Simulation summary

HgCs₂O₂ [I4/mmm] (-2% isotropic strain within the (001) plane) was studied in PET-MAD-S 1.6 (machine-learned potential), where its energy relative to the unstrained cell equals 2.257 meV/atom and its mean in-plane stress, positive in tension equals -0.637 GPa.

Within SCAN, AgZnH2 [P4/mmm] is found to have a density of states within about 0.2 eV of the Fermi level of 0.156 states/eV per atom and a mean Fermi velocity of 11.57 10⁵ m/s.

A sheet of InBCO was studied in AM05 (remark: doubtful), where its ionization energy equals 7.17 eV.

CuCoC₂ [Amm2] was studied in DFT-PBE, where its formation energy equals 0.73 eV/atom.

PtBrCl [Cc] (+1% isotropic strain within the (010) plane) was studied in rev-vdW-DF2 (remark: doubtful), where its hole mass (harmonic mean over directions) equals 1.713 m_e.

Within PET-OMat-S (machine-learned potential), SnAlCoMn [F4̄3m] is found to have a formation energy of 0.14 eV/atom.

Within DFT-PBE, BiCo₃InS₂ [R3̄m] (+1.5% isotropic strain within the (0001) plane) is found to have a net magnetic moment of 0.13 μB/atom.

Within PET-OMat-S (machine-learned potential), SnPb2Se2Te [P3m1] (remark: doubtful: it includes the strain energy of another functional's geometry) is found to have a formation energy of -0.47 eV/atom.

Within SCAN, 4H-GeC [P63mc] (-1% biaxial strain in the (0001) plane) is found to have a volume of 11.7 Å³/atom.

InCu₃ [Pm3̄m] (lattice fixed to that of Ag₃In) was studied in DFT-PBEsol, where its mean distance to the nearest neighbour equals 2.927 Å and its mean distance from the Cu site to its 12 nearest neighbours equals 2.927 Å.

CaLiCsF₄ [P4/mmm] was studied in DFT-PBE, where its calculated band gap equals 4.47 eV.

Li4Cl3Br [C2/m] (+2.4% biaxial strain in the (010) plane) was studied in DFT-PBEsol, where its longest distance from Li to its first shell of neighbours equals 2.713 Å and its strain normal to the (010) plane equals -1.208 %.

MoSeTe [R3m] was studied in PBE+D3(BJ), where its volume equals 21.8 Å³/atom.

Within vdW-DF-cx, PtNiSi2 [Pmn21] (+3% uniaxial strain along [010]) is found to have a density of states within about 0.2 eV of the Fermi level of 0.299 states/eV per atom, an energy relative to the unstrained cell of 5.881 meV/atom and a uniaxial stress, positive in tension of 4.134 GPa.

Within PET-MAD-S 1.6 (machine-learned potential), HfP₂S₆ [Fdd2] (-1% isotropic strain within the (001) plane) is found to have a volume of 27.1 Å³/atom.

Within DFT-PBE, FeNiCdZn [Pmm2] is found to have a volume of 14.4 Å³/atom.